According to optB88-vdW//r²SCAN+rVV10, (cyclopentadienyl)tris(dimethylamido)zirconium adsorbed on a full inhibitor layer of butanethiol (bound by BuSH → C4H9S* + ½ H2; 5.6 per nm²) on TiN (100), bare (lateral cell area: 1.78 nm²) (remark: not checked against measurements; the reference layer relaxed to a lower form) has an adsorption energy of the intact molecule, negative when bound of -0.76 eV.
According to r²SCAN+rVV10, MoCl5 adsorbed on a full inhibitor layer of phenylphosphonic acid (bound by PhPO3H2 → PC6H6O3* + ½ H2; 2.0 per nm²) on clean (110) facet of W (lateral cell area: 1.48 nm²) (remark: not checked against measurements; the adsorbed precursor is ionized, so this holds only at about one per cell) has an adsorption energy of the intact molecule, negative when bound of -2.75 eV.
According to RPBE//r²SCAN+rVV10, H2O adsorbed on a full inhibitor layer of benzenethiol (bound by PhSH → C6H5S* + ½ H2; 1.9 per nm²) on bare Ru(0001) (1.57 nm² cell) (remark: r2SCAN+rVV10 missed its lab check on layers' densities and losses) has an adsorption energy of the intact molecule, negative when bound of -0.04 eV.
According to rev-vdW-DF2//r²SCAN+rVV10, hydridodimethylaluminium adsorbed on a full inhibitor layer of butanethiol (bound by BuSH → C4H9S* + ½ H2; 6.1 per nm²), less one molecule per cell, on clean (111) facet of Cu (lateral cell area: 1.48 nm²) (remark: not checked against measurements) has an adsorption energy of the intact molecule, negative when bound of -1.29 eV.
According to r²SCAN+rVV10, H2 adsorbed on amorphous HfO2 substrate (OH density 6.7/nm²) after the tetrakis(dimethylamino)molybdenum precursor chemisorbs on O-H* and loses one ligand as dimethylamine to leave O-Mo(NMe2)3* (lateral cell area: 1.19 nm²) (remark: not checked against measurements; one patch of a glass that a learned potential made; the precursor's own reaction is doubtful) has an adsorption energy of the intact molecule, negative when bound of -0.12 eV.
According to ωB97M-V//r²SCAN+rVV10, MoOCl4 adsorbed on SiO2 (amorphous, 4.1 surface F per nm²) (lateral cell area: 1.45 nm²) (remark: not checked against measurements; one patch of a glass that a learned potential made; the slab has a lower form) has an adsorption energy of the intact molecule, negative when bound of -0.77 eV.
At the optB88-vdW//r²SCAN+rVV10 level, H2 adsorbed on a full inhibitor layer of bis(dimethylamino)dimethylsilane (bound by SiMe2(NMe2)2 + H* → SiC4H12N* + C2H7N; 2.8 per nm²) on model of the native oxide film on cobalt, wurtzite CoO(0001) with bridging OH at a surface density of 5.7 nm⁻² (lateral cell area: 1.40 nm²) (remark: r2SCAN+rVV10 missed its lab check on layers' densities and losses; this method nearly closes the oxide's gap) shows an adsorption energy of the intact molecule, negative when bound of -0.08 eV.